Calculated properties

Compound  Space group  Case  Method  Mean N–Cu distance (defect N to 3 Cu neighbours) [Å]
Cu₂O  Pn3̄m, no. 224  Zn–N complex (Zn_Cu–N_O), defect charge 0, point group C3v  RPBE at r²SCAN's lattice  1.812